Simulation summary

## Ga₂Al₂As₃Sb(11-20) surface (#160), 4.2-Å-thick slab
GGA-PBE results
γ_surf: 0.43 J m-2

## InGaSSe (#156), V_In⁰ (next to 1 Ga and 3 S), 32-atom supercell, referenced to the pure elements
PBE+D3(BJ) results
ΔE_f: 3.27 eV

## Hf₂Te₃Se (#156)
MACE-MPA-0 (machine-learned potential) results
remark: doubtful: it includes the strain energy of another functional's geometry
excess enthalpy over a mechanical mixture of P-3m1 HfSe₂ and P-3m1 HfTe₂: 7.335 meV per atom

## elemental rhodium(001) surface (#225), 9.5-Å-thick slab
GGA-PBEsol results
γ_surf: 2.75 J m-2